Calculated properties

| formula | symmetry | case | theory | remark | result |
|---|---|---|---|---|---|
| amorphous In-Ga-Zn oxide (In:Ga:Zn = 3:1:2) | - | O atom (bonded to 2 In and 1 Ga; to 3 In and 1 Ga without the defect; 1.62 Å from the defect) at interstitial H (charge +1; as a hydroxyl; nearest metals In at 2.5 Å, Ga at 2.5 Å, In at 2.6 Å, In at 2.7 Å and Zn at 2.8 Å) | HSE06 on r2SCAN geometries | such values missed their lab check; a learned potential made the glass | NQCC C_Q for ¹⁷O 2.84 MHz |
| HfO2 on Si(001) with an interfacial SiO2 layer | - | O atom (bonded to 1 Si at 1.60 Å and 1 Hf at 1.97 Å with an angle of 128°; 2.3 Å from the defect's centre; at the SiO2/HfO2 interface nearest the channel's upper face) at an O vacancy (charge 0; 0.1 Å into the amorphous SiO2 from the SiO2/HfO2 interface nearest the channel's upper face) in a stack | r2SCAN ΔSCF on HSE06 geometries | atoms' shifts narrowly missed their lab check; one small model of the interface; a final state kept from drawing electrons into an empty level | defect-induced shift in the O 1s binding energy of the same atom -0.31 eV |
| wurtzite GaN | P63mc | Be on Ga's site next to Mg on Ga's site, net spin 0 μB at charge 0 and 1 μB at charge -1 | DFT (r2SCAN) | one charge is never the lowest (negative U); the spin is unsure; one charge would lose its carrier to a band | total mass-weighted distortion ΔQ (0/-1) 5.31 amu^½ Å; ΔR_max between charge states 0 and -1 0.78 Å |
| aminated m-HfO2(001) surface with bridging NH2 and bridging OH coverages of 3.8 and 3.8 nm⁻², respectively | - | surface Hf atom (bonded to 5 O and N, and to O of the adsorbate; 1.2 Å below the adsorbate-free surface's top heavy atom) beside reacted CoCp(CO)2 (turned into C7H7CoNO2 (with NH2 from the slab, on Hf)), coverage 0.95 per nm² | HSE06 ΔSCF on r2SCAN+rVV10 geometries | its lab check passed, but had no case like this; the surface is metastable, as it has a lower form; its calibration, in a metal, may not carry over; other products may be lower; less sure, as electrons probably drifted into a level that the hole pulls down; less sure for a transition metal in a compound | EB(Hf 4f7/2) (adsorbate-free surface E_vac = 0, calibrated to one experimental line) 20.66 eV |
| bare Mo(110) | - | band of the symmetric C-H stretch of CH3 bonded to Al (one mode per cell) at the reacting site after the step AlMe2(OiPr) → AlMe(OiPr)* + Me*, 1.1 nm² cell | r2SCAN+rVV10 | the product may have lower forms | average length of the bonds undergoing the stretching vibration 1.095 Å; k∥ (Cartesian, interatomic, along the bond) 29.9 eV/Å² |
| α-cristobalite SiO2(101) with 4.9 Cl per nm² and adsorbed NH2 | - | coverage 0.61 per nm², intact | r2SCAN+rVV10 | not checked against measurements; at best metastable, as a reacted form is lower in r2SCAN+rVV10 | adsorbate binding energy Eb (more negative = stronger binding) -0.35 eV |
| In_Si defect near the interface between amorphous SiO2 and the amorphous InGaZnO4 beneath it | - | 2.1 Å into the amorphous SiO2 from interface 2, at a site bonded to 4 O | hybrid DFT (HSE06) | one site in one model; a metastable level; includes a wider rearrangement of the stack; not converged with the cell's size; this method missed its lab check; includes rebonding | ε_vert(0→-1) − E_VBM(a-InGaZnO4) 3.31 eV; E_rel (q: 0 → -1, after the vertical transition) 2.47 eV; mass-weighted distortion ΔQ (0/-1) 7.0 amu^½ Å |
| sapphire (aluminum(III) oxide) | - | zirconium on the aluminum site paired with nitrogen on the oxygen site, in its lowest form at each charge | DD-r2SCAN | not checked against measurements | lowest principal elastic dipole moment at charge 0 (positive sign: defect expands the lattice) 17.6 eV; intermediate principal elastic dipole component, charge 0 (sign convention: positive = expansive) 22.6 eV; largest principal value of the elastic dipole tensor in charge state 0 (positive for lattice expansion) 23.6 eV |
| rutile titanium(IV) oxide | - | molybdenum on the titanium site, charge 0, spin 1, about C2h symmetry, nucleus: Ti with 6 O at 1.89 to 2.00 Å, 2.97 Å from the atom with the most spin, mean of 2 alike | DD-PBE0 on HSE06 geometries | - | net unpaired spin inside the atomic Voronoi polyhedron 0.035 electrons |
| gas-phase dissociative ionization e⁻ + GeCl3(NHMe) → GeCl3⁺ + NHMe + 2 e⁻ | - | - | CCSD(T)//ωB97X-D3(BJ) | not checked against measurements | thermochemical threshold Eth(0 K) 11.89 eV |
| shorted FeCAP made of (001)-oriented Pca21 Hf0.5Zr0.5O2 and Pd(110) electrodes | - | 8 cation planes thick, ordered alloy, fcc Pd strained to fit the film, abrupt single-domain model, polarization counted from cubic fluorite, polarized from bottom to top, with one O moved from the film's outermost layer into the electrode at the top interface, one per 79 Å², neutral cell | r2SCAN+rVV10 | this method missed its lab check; an electrode reconstructed; the defect may be spread over several sites | O transfer energy from the film into the electrode 3.51 eV |
| S on As's site in free-standing monolayer arsenene (buckled honeycomb) | - | - | hybrid DFT (HSE06) | such sites, shapes and spins missed their lab check | net magnetic moment from spin at q = +1 0.0 μB; nearest-neighbour S–As distance in charge state +1 2.36 Å; net Bader charge of S in the +1 charge state -0.57 e; net magnetic moment from spin at q = 0 1 μB; nearest-neighbour S–As distance in charge state 0 2.28 Å; net Bader charge of S in the 0 charge state -0.62 e |
| bare θ-TaN(0001), ending in Ta | - | ordered monolayer of the carboxylic acid C19H38O2 (R-COOH → RCOO* + ½ H2, R = octadecyl), 4.48 molecules per nm², 1 per cell | rev-vdW-DF2 | not checked against measurements; the uncoated surface has a lower, rebuilt form; a carboxylate has bent over, and binds through its carbon too | energy change per molecule on reaction of the gas with the uncoated surface (negative if energy is released) -4.58 eV; SAM formation energy per area vs the unfunctionalized surface and gas-phase precursor (favorable when negative) -20.6 eV/nm² |
| the gas-phase protolysis Hf(CH3O)4 + PH3 → Hf(CH3O)3(PH2) + CH3OH | - | - | transition-state theory with Eckart tunneling on ωB97M-V//ωB97X-D3(BJ) | this method missed its lab check on rates | log10 of the reaction efficiency k/k_coll at 100 °C in the high-pressure limit -18.8; log10 of the reaction efficiency k/k_coll at 200 °C in the high-pressure limit -15.6; log10 of the reaction efficiency k/k_coll at 300 °C in the high-pressure limit -13.4; log10 of the reaction efficiency k/k_coll at 400 °C in the high-pressure limit -11.8 |
| 4H-carborundum | P63mc | hydrogen at an interstitial site paired with vanadium on the silicon site, 4H polytype, charge -1, spin 1/2, on the hexagonal site of Si, about Cs symmetry, nucleus: Si with 4 C at 1.85 to 1.89 Å, 3.09 Å from the atom with the most spin, mean of 2 alike | r2SCAN on HSE06 geometries | - | net unpaired spin inside the atomic Voronoi polyhedron 0.005 electrons |
| Ru(0001) + 1/4 ML O (hcp hollows, 2×2) | - | band of the Ru-O stretch of O bonded to Hf and three Ru (3 modes per cell) at the reacting site after the step Hf(NMe2)4 → Hf(NMe2)3* + NMe2*, 1.0 nm² cell | r2SCAN+rVV10 | such values missed their lab check in r2SCAN+rVV10; the product may have lower forms | harmonic frequency ω of the band's lowest-frequency mode 463 cm^-1; harmonic wave number of the uppermost mode in the band 500 cm^-1 |
| adsorbate-free Ir(111) surface | - | ordered monolayer of the phosphonic acid C11H25O3P (R-PO(OH)2 → RPO3H* + ½ H2, R = undecyl) | BEEF-vdW on rev-vdW-DF2 geometries | not checked against measurements; a thicker slab probably binds a little more strongly; a small difference, which magnifies errors | reaction energy ΔEr per molecule inserted into the monolayer (from 3.93 to 4.49 molecules/nm², negative if downhill) -1.7 eV; reaction energy ΔEr per molecule inserted into the monolayer (from 4.49 to 5.24 molecules/nm², negative if downhill) 1.2 eV |
| adsorbate-free Pt(111) surface | - | ordered monolayer of the alkyne C6H10 (R-C≡CH → RCC* + ½ H2, R = butyl) | rev-vdW-DF2 | this kind of calculation missed its lab check; at one density or more, includes a rearrangement of the surface | most stable coverage by energy per molecule (among 3.75, 4.28 and 5) 4.28 molecules/nm² |
| polar Pca2₁ phase of ZrO2 with 6.25 cat.% Sr and compensating vacancies on 3.12% of O sites | - | (111) film at -2% biaxial strain, one quasi-random Zr30Sr2O62 cell, uniform polarization reversal with oxygen crossing the cation planes, through Pbcm | r2SCAN+rVV10 | - | V/N_cation at the transition state 33.29 Å^3; calculated bandgap (at the transition state) 3.81 eV |
| Mg substituting for Co at the coincidence interface of Si-terminated CoSi2(111) with β-Si3N4(0001) | - | one solute atom per 0.49 nm², matched at 4:1 surface cells, rotated by 0°, Si3N4 strained by -1.2% and -1.2% | DFT (r2SCAN) | this method missed its lab check; an idealized interface, with no sites tried inside the Si3N4; depends on the coverage, as the cell is narrow; the fracture surfaces are metastable | free-surface minus interface segregation energy per solute atom (Rice-Wang, negative = embrittling), with the solute on the CoSi2 fracture surface -0.51 eV; W_sep(segregated) − W_sep(clean) per unit area, solute on the CoSi2 fracture surface -0.17 J/m² |
| amorphous InGaZnO_x (In/Ga/Zn molar ratio 1/3/6) | - | Ga atom (bonded to 4 O; 3.86 Å from the defect) at interstitial H (charge -1; as a hydroxyl; nearest metals Ga at 2.3 Å, Zn at 2.3 Å, Zn at 2.6 Å, Zn at 2.7 Å and Zn at 2.8 Å) | LAK on r2SCAN geometries | such values missed their lab check; a learned potential made the glass; metals trap two of the electrons, and in HSE06 such forms are almost never as stable as charge +1 | C_Q(⁷¹Ga) 22.3 MHz |
| GeSe2 (amorphous) | - | reaction Ge-Se + HCl → Ge-Cl + H-Se of one molecule with one Ge-Se bond, at one 2.38 Å bond picked as typical, with the attacked Ge bonded to 4 Se, and the leaving Se to 2 Ge at an angle of 80° to the bond | rev-vdW-DF2 on r2SCAN+rVV10 geometries | the same calculation in r2SCAN+rVV10 missed its lab check on reaction energies; a learned potential made the glass | ΔrE relative to the infinitely separated molecule and glass, negative if exoergic 0.25 eV |
| clean aluminum (111) surface | - | reaction BH3 → BH2* + H* (dissociative adsorption), 1.10 nm² cell | rev-vdW-DF2//r2SCAN+rVV10 | not checked against measurements | ΔE_ads before reaction (negative if bound) -1.46 eV; energy of reaction, from isolated reactants to product -0.66 eV |
| gaseous GeHBr3 | - | name: tribromogermane | G0W0@ωB97X-D3(BJ)//ωB97X-D3(BJ) | not checked against measurements | ionisation energy of occupied level 7, counted from the highest, degenerate levels grouped 24.5 eV; ionisation energy of occupied level 8, counted from the highest, degenerate levels grouped 25.3 eV |
| (110) rs-MgO/rs-ZnO SL | - | 3 and 1 cation planes in turn, stress-free | r2SCAN+rVV10 | not checked against measurements | total energy referenced to 0.75 NaCl-type MgO plus 0.25 wurtzite-type ZnO 34.3 meV per formula unit |
| restructured clean m-ZrO2(001) after substituting 2 Cl for each of 5.6 O atoms per nm² | - | 1.07 nm² cell | HSE06//r2SCAN+rVV10 | a rebuilt layer, which a real surface needn't reach | vacuum-level shift ΔE_vac from the unmodified surface, with the slab-interior potential as reference 0.83 eV |
| germanium (Ge) | Fd-3m | periodically ordered alloy containing 1 Si_Ge per 32 Ge lattice sites, neutral Ge31Si cell of symmetry I-43m, in tension along [111], other stresses relaxed | DFT (r2SCAN) | - | transverse strain ε_[1-10] under an applied tensile strain of 1% -0.1 %; transverse strain ε_[1-10] under an applied tensile strain of 2.5% -0.4 %; transverse strain ε_[1-10] under an applied tensile strain of 5% -0.6 %; transverse strain ε_[1-10] under an applied tensile strain of 7.5% -0.8 %; transverse strain ε_[1-10] under an applied tensile strain of 10% -1.0 %; transverse strain ε_[1-10] under an applied tensile strain of 12.5% -1.1 % |
| O dangling bond (backed by one Al) with added H near the interface of amorphous Al2O3 on monolayer MoS2 | - | 0.3 Å into the amorphous Al2O3 from interface 2 | r2SCAN+rVV10 | one site in one model; a nearby site is lower; a lower state of another sort isn't counted; includes a wider rearrangement of the stack; a lower structure may be missing; not checked against measurements | binding energy of H relative to the free atom (positive = bound), Fermi energy at the conduction band edge of monolayer MoS2 4.11 eV |
| an N dangling bond (backed by two Si) with added H near the interface of Si3N4 on the polar faces of GaN | - | 5.3 Å into the amorphous Si3N4 from interface 1, the Ga face, (0001), of GaN against Si3N4 | DFT (r2SCAN) | one site in one model; a lower structure may be missing; not checked against measurements | defect passivation energy with a reservoir of H2 molecules and a mid-gap Fermi level in GaN (negative for an exothermic reaction) -2.02 eV |
| Cl at the Se position paired with a vacancy of Se across the layer in a free-standing 2H-MoSe2 monolayer | - | - | r2SCAN+rVV10 | not checked against measurements | neutral defect formation energy referenced to Cl2 gas and solid Se 2.85 eV |
| amorphous fluorinated silicon oxide (SiOF) with 7 at.% fluorine (simulation cell Si36F8O68) | - | reaction Si-O + H2S → Si-SH + H-O of one molecule with one Si-O bond, at one 1.59 Å bond picked as typical, with the attacked Si bonded to 1 F and 3 O, and the leaving O to 2 Si at an angle of 153° to the bond, in the product | r2SCAN+rVV10 | the glass is a bond-switching model; the attacked bond doesn't fully break | Bader charge on the attacked Si atom 3.15 e; AIM charge on the departing oxygen atom -1.52 e; Bader charge q of the S from the incoming molecule -0.63 e; net Bader charge on the transferring H 0.69 e |
| magnesium monoxide (MgO) | - | nickel on the magnesium site, net spin 1 μB at charge +1 and 2 μB at charge 0 | hybrid DFT (HSE06) | the carrier changes its orbital on the way; such barriers missed their lab check, and real ones can be far lower | classical electron trapping barrier from configuration-coordinate potential energy curves, defect charge +1 before capture 2.31 eV; Marcus barrier for hole capture in charge state 0 0.03 eV |